Simulation summary

| formula | symmetry | system | theory | remark | result |
|---|---|---|---|---|---|
| Si0.5Ge0.5(100)-2×1 with one H saturating the dangling bond of each dimer atom | - | etch step (*Si)2(*SiH)Ge(OH) + H2O(g) → (*Si)(*SiH)Ge(OH)2 + *SiH (H2O breaking the Ge-Si back bond), Ge site with initial bond lengths Ge-O 1.81 Å and Ge-Si 2.40, 2.42, 2.46 Å, breaking the 2.42 Å bond, 1.22 nm² cell | RPBE//r2SCAN+rVV10 | not checked against measurements; one random arrangement of the alloy | binding energy of the reactant to the surface (negative if bound) -0.01 eV; reaction energy ΔE_r (product relative to isolated reactants) 0.73 eV |
| CO adsorbed on hydroxylated wurtzite ZnO(0001), with 5.6 bridging OH per nm² | - | coverage 0.92 per nm², intact | r2SCAN+rVV10 | the slab has an unscreened polarization field; a bond of the surface opens | shortest C_ads–Zn_surf bond distance 2.08 Å; shortest O_ads–Zn_surf bond distance 2.07 Å; shortest C_ads–O_surf bond distance 1.30 Å; closest H···O hydrogen-bonding contact, surface O-H as donor 2.06 Å; largest Δr(C–O) upon adsorption 0.139 Å |
| CH2C(O)CHC(CH)O adsorbed on CO-precovered Ru(0001) with 3.9 CO per nm² | - | surface cell area 1.02 nm² | rev-vdW-DF2 | - | smallest bond length between C of the adsorbate and Ru of the surface 2.01 Å; smallest bond length between O of the adsorbate and Ru of the surface 2.08 Å; longest carbon-carbon bond length in the adsorbate 1.48 Å; d_max(C-O) within the adsorbate 1.33 Å |
| Si(111):H (1 H per top Si) | - | etch step (*Si)GeCl3 + H2O(g) → *SiH + GeCl3(OH)(g) (H2O breaking the last Ge-Si back bond), 1.15 nm² surface cell | r2SCAN+rVV10 | its k-points omit Γ, so the gap may be too wide | slab LUMO energy vs. vacuum after reaction, with any gas-phase product removed -3.62 eV |
| PH(ads) on CoSi(100) with Co/Si termination | - | - | r2SCAN+rVV10//rev-vdW-DF2 | the same calculation in rev-vdW-DF2 missed its lab check; some starts fell apart, so it may be short-lived; the slab's lower magnetic state isn't used | formation energy with PH3(g) and H2(g) as reference states -1.26 eV |
| β-Si3N4(0001) with 6.0 OH and 6.0 NH per nm² | - | etch step (*N)2(*NH)Si(OH) + H2O(g) → (*N)2Si(OH)2···*NH2 (H2O adding across the Si-N back bond (to *NH)), 1.50 nm² cell | r2SCAN+rVV10 | one edge is a state of the slab's back; the surface is metastable, as it has a lower form | highest occupied orbital energy of the initial slab on the absolute vacuum scale -6.62 eV; energy of the lowest unoccupied state of the initial slab, referenced to vacuum -1.99 eV |
| electron ionization of gaseous WCl5(OH) with neutral loss of WCl5 to leave OH⁺ and 2 free electrons | - | - | r2SCAN-D4//ωB97X-D3(BJ) | not checked against measurements | thermochemical threshold at 0 K 16.11 eV |
| ordered Hf0.5Zr0.5O2 | Pc | C_O-Va_O, polar orthorhombic phase, Hf and Zr in alternate (001) planes, charge +1, spin 1/2, on the O site with 2 Hf and 2 Zr at a mean 2.19 Å and the O site with 2 Hf and 2 Zr at a mean 2.19 Å, about C1 symmetry, nucleus: O with 2 Hf at 2.06 to 2.12 Å and 1 Zr at 2.11 Å, 2.83 Å from the atom with the most spin | r2SCAN on HSE06 geometries | this charge is never the stable one; in a test radical the isotropic part was over 25% off the all-electron value | isotropic hyperfine interaction with the oxygen-17 nucleus -9.39 MHz; ¹⁷O anisotropic HFCC A_aniso (A∥ = A_iso + 2A_aniso) -4.63 MHz |
| the gas-phase dissociative electron attachment e⁻ + WSF3 → WSF2⁻ + F | - | - | r2SCAN-D4//ωB97X-D3(BJ) | not checked against measurements | thermochemical threshold at 0 K 3.56 eV |
| the reaction HCHO* → CH2* + O* on Ni-terminated δ-Ni2Si(100) (axes b < a < c) | - | - | rev-vdW-DF2 | this method missed its lab check | transition-state energy relative to the adsorbed reactant 0.68 eV; E_TS − E(gas-phase reactant) -0.40 eV |
| uncovered monoclinic HfO2 (-111) | - | ligand transfer O* + NbCl5 → O-NbCl4* + Cl*, which hands Cl to a top Hf atom (originally bonded to 6 O), 1.31 nm² surface cell | RPBE//r2SCAN+rVV10 | not checked against measurements; a higher saddle may lie on the way | forward activation barrier starting from the adsorbed reactant 0.32 eV; transition-state energy relative to the separated reactants -0.77 eV; reverse reaction barrier 0.27 eV |
| clean Co(0001) | - | reaction [C2H5O]* + MoO2Cl2 → Cl* + [C2H5O]MoO2Cl at a full inhibitor layer of ethanol (bound by EtOH → C2H5O* + ½ H2; 5.4 per nm²), 10 Pa gas pressure, 1.47 nm² cell | transition-state theory on rev-vdW-DF2//r2SCAN+rVV10 | not checked against measurements; the separated products may be too high; with estimated vibrations | k_B T² d ln k_des/dT for the gaseous product at 400 °C 1.09 eV; 400 °C desorption rate constant of the gaseous product, as log10(k/s⁻¹) 10.3 |
| substitutional chlorine impurity (Cl_O) in amorphous In-Ga-Zn-O of composition In:Ga:Zn = 5:1:6 | - | mean across sites | HSE06 (relaxed in HSE06) | a learned potential made the glass; not checked against measurements | O-vacancy filling reaction energy vs. ½Cl2 (q_empty = 0, q_filled = +1, E_F at CBM, favorable below zero) -1.66 eV; O-vacancy filling reaction energy vs. ½Cl2 (q_empty = +2, q_filled = +1, E_F at CBM, favorable below zero) -1.51 eV |
| w-Zn0.67Mg0.33O with 12.5% La and 6.25% compensating vacancies on the cation sublattice | - | fully relaxed, single Zn23Mg16La6O48 SQS, single domain | DFT-HSE06 | not checked against measurements | piezoelectric tensor component e33 1.18 C/m²; piezoelectric tensor component e31 -0.39 C/m²; piezoelectric tensor component e15 -0.34 C/m²; effective thin-film piezoelectric coefficient e31,f -0.94 C/m² |
| the gas-phase reaction Ag(NMe2) → Ag + NMe2 | - | - | ωB97M(2)//PBE0-D3(BJ) | not checked against measurements | bond dissociation energy at 298 K (as an enthalpy) 119.4 kJ/mol |
| aqueous half-reaction [RuF(OH)3(H2O)2] + H⁺ + e⁻ ⇌ [RuF(OH)2(H2O)3] | - | - | ωB97M-V/SMD//B3LYP-D4 with no outer waters | this method missed its lab check; the method's mean absolute error on like measurements is 0.49 V | E⁰ vs. standard hydrogen electrode 0.75 V |
| clean NiAl(110) | - | C atom (in CO; bonded to O, and to Ni of the surface) of reacted Cr(CO)6 (split into C5CrO5 (on Al and Ni) and CO (on Ni)), θ = 1.08 nm⁻² | r2SCAN ΔSCF on r2SCAN+rVV10 geometries | not checked against measurements; other products may be lower | C 1s CLS with the bare substrate's work function added, vs. gaseous Cr(CO)6 (C site bonded to O and Cr) -2.59 eV; initial-state part of the C 1s shift (relative to C bonded to O and Cr in gaseous Cr(CO)6, after adding the adsorbate-free surface's work function) 0.12 eV; final-state (screening) part of the C 1s shift (relative to C bonded to O and Cr in gaseous Cr(CO)6, after adding the adsorbate-free surface's work function) -2.71 eV |
| thermal ALD of RuAl on Al-terminated RuAl(100) from Ru(chd)(CO)3, then Al(CH3)2Cl, then H2 | - | doses: 10 Pa for 2 s then 100 Pa for 10 s then 100 Pa for 10 s, with 5 s purges, chd: 1,3-cyclohexadiene | a mean-field microkinetic model on r2SCAN+rVV10//rev-vdW-DF2 (worse than guessing on published processes) | this model missed its lab check; growth from the precursor alone may be false; the model has no sink for the precursor's carbon, so any that stays limits growth; no growth of RuAl, with solid C favoured; that may be false, as this functional puts deposition too far uphill; not yet steady | net per-cycle Al growth at 200 °C 0.026 atoms/nm²; net per-cycle Ru growth at 200 °C 0.00 atoms/nm² |
| cyclo[CH2CH2CH2CHCHCH] adsorbed on Mo/Si-terminated tetragonal MoSi2(110) | - | - | rev-vdW-DF2 | - | smallest bond length between C of the adsorbate and Si of the surface 1.96 Å; smallest bond length between C of the adsorbate and Mo of the surface 2.23 Å; smallest bond length between H of the adsorbate and Mo of the surface 2.05 Å; longest carbon-carbon bond length in the adsorbate 1.53 Å; d_C–H of the adsorbed species 1.16 Å |
| an isolated pair of neutral Rb and Bi atoms | - | lowest electronic state found, spin-unrestricted | scalar-relativistic Hartree-Fock | unlike r2SCAN's | number of spin-up minus spin-down electrons with the atoms 0.4 Å apart 4 |
| metal-ferroelectric-metal stack of (001)-oriented Pca2_1 Hf0.5Zr0.5O2 and Si-terminated CoSi2(001) at zero bias | - | 8 cation planes thick, ordered alloy, fluorite-type CoSi2 strained to fit the film, abrupt single-domain model, polarization counted from cubic fluorite, with 1 O removed for each outermost cation at its top interface | PBEsol on r2SCAN+rVV10 geometries | not checked against measurements; the electrode is strained by up to 5.1% | difference in average electron barrier height of the two interfaces (polarization up minus down) -0.57 eV; energy difference between the two polarisation directions (upward minus downward) 0.86 J/m2 |
| low-density amorphous InGaZnO4 (5.53 g/cm³) | - | O atom (neighbours Zn at 1.91 Å (which has 4 O), Zn at 2.07 Å (5 O), In at 2.14 Å (4 O), In at 2.23 Å (5 O); 2.37 Å from the defect) at an O vacancy (charge +1; the missing O was bonded to 2 In and 2 Zn; nearest metals In at 1.9 Å, In at 2.2 Å, Zn at 2.4 Å, Zn at 3.1 Å and Zn at 3.6 Å) | DFT-r2SCAN | a learned potential made the glass; this form is never the stable one in HSE06 | s-orbital spin population in the atom's PAW sphere 0.006 electrons; p contribution to the atom's net spin in its projector augmented-wave (PAW) sphere 0.041 electrons |
| two-atom system of uncharged Cu and Kr in free space | - | lowest-energy spin-unrestricted solution found | scalar-relativistic r2SCAN | - | number of spin-up minus spin-down electrons with the atoms 2 Å apart 1; number of spin-up minus spin-down electrons with the atoms 2.2 Å apart 1; number of spin-up minus spin-down electrons with the atoms 2.4 Å apart 1; number of spin-up minus spin-down electrons with the atoms 2.6 Å apart 1 |
| adsorbed Al(N(CH3)2)2Br on the Al–Sc-terminated (111) surface of Al3Sc | - | - | detailed balance with unit sticking on r2SCAN+rVV10//rev-vdW-DF2 | the same calculation in rev-vdW-DF2 missed its lab check on binding energies | log₁₀ of the desorption rate coefficient in s⁻¹ at 200 °C -3.6; log₁₀ of the desorption rate coefficient in s⁻¹ at 300 °C 0.4; log₁₀ of the desorption rate coefficient in s⁻¹ at 400 °C 3.2 |
| Cl atom at a Σ9 [1-10] asymmetric tilt boundary with (111)/(-1-15) boundary planes in fcc Cu | - | solute on the most highly compressed Cu site, 1.00 nm² of boundary per solute atom | DFT-r2SCAN | this method missed its lab check | dopant or impurity segregation energy, bulk Cu substitutional site as zero (negative if trapped) -0.18 eV |
| ZrB2 | P6/mmm | W migration by the interstitial mechanism | PBEsol on r2SCAN geometries | not checked against measurements; a lower path may be missing | migration barrier within the (001) plane 2.15 eV; upper bound on the 3D migration barrier 2.29 eV; diffusion barrier between interstitial sites, excluding paths that rest on a host atom's site 1.91 eV |
| layered hexagonal GaN doped with 16.7 cat% B, held flat | - | pinned to the wurtzite polymorph's (0001) surface mesh, biaxial in-plane strain of 0%, cation disorder from a single Ga40B8N48 SQS | DFT (LDA) | not checked against measurements | ΔE relative to the wurtzite film 436.6 meV per formula unit |
| polar Pca2₁ phase of HfO2 with 18.8 cat.% Sn | - | mechanically free, single Hf26Sn6O64 SQS, monodomain, long axis as 1, polarization as 3, sign of P taken from the fluorite reference | DFT (LDA) | not checked against measurements; uncertain, as one strain is very soft | piezoelectric charge coefficient (d33) -3.6 pm/V; piezoelectric charge coefficient (d31) -5.7 pm/V; piezoelectric charge coefficient (d32) -0.9 pm/V; piezoelectric charge coefficient (d15) -4.2 pm/V; piezoelectric charge coefficient (d24) 4.8 pm/V |
| gas-phase reaction InCl2(hmds) → InCl2 + hmds | - | hmds: bis(trimethylsilyl)amido | ωB97M-V//PBE0-D3(BJ) | not checked against measurements | bond dissociation energy at 298 K (as an enthalpy) 326.0 kJ/mol; Gibbs energy change on reaction at 298 K and 1 bar 265 kJ/mol; Gibbs energy change on reaction at 500 K and 1 bar 220 kJ/mol; Gibbs energy change on reaction at 700 K and 1 bar 176 kJ/mol |
| non-crystalline In2O3 | - | In atom (bonded to 6 O at 2.10 to 2.30 Å), pristine, quenched model 3 | HSE06 on r2SCAN geometries | such values missed their lab check, which had only other elements; a learned potential made the glass | ¹¹⁵In C_Q -222 MHz |
| beta-gallia | C2/m | point defect N_O, minimum-energy configuration at every charge state | DFT-HSE06 | the supercell may bias an open shell's anisotropy; not checked against measurements | minimum principal component of the elastic dipole tensor for q = 0 (positive = expansive) 0.3 eV; P_2 (q = 0), elastic dipole tensor eigenvalue with P_1 ≤ P_2 ≤ P_3 (positive for expansion) 2.9 eV; maximum eigenvalue of the elastic dipole tensor P_ij for q = 0 (positive = expansive) 3.8 eV |
| substitutional N on the O site in amorphous In-Zn-O (In:Zn = 2:1) | - | at an O site with original In–O bond lengths of 2.10, 2.18, 2.26 and 2.26 Å | HSE06 (relaxed in HSE06) | a learned potential made the glass; not checked against measurements, and a related check on crystals missed; one site in one model | effective correlation energy U_eff -0.68 eV |